Computed values

| formula | space group | system | method | ground-state Bader charge of B [e] | change in B Bader charge relative to the perfect crystal [e] |
|---|---|---|---|---|---|
| h-BN | P63/mmc | Si on B's site next to a vacancy of B, at the measured lattice, charge -2, atom: B with 4 N at 1.54 to 1.63 Å, 2.9 Å from the defect | r2SCAN meta-GGA | 2.24 | 0.02 |